DFT results

Formula, Space group, Method, Remark, Energy of formation [eV/atom]
PdGe, #198, revTPSS, doubtful: it includes the strain energy of another functional's geometry, -0.45
Ga6AsN5, P31m, DFT-LDA, doubtful: it includes the strain energy of another functional's geometry, -0.57
TaSiCSn, #156, r²SCAN, doubtful: it includes the strain energy of another functional's geometry, 0.62
CdHgS2, #156, GGA-PBE, doubtful: it includes the strain energy of another functional's geometry, -0.41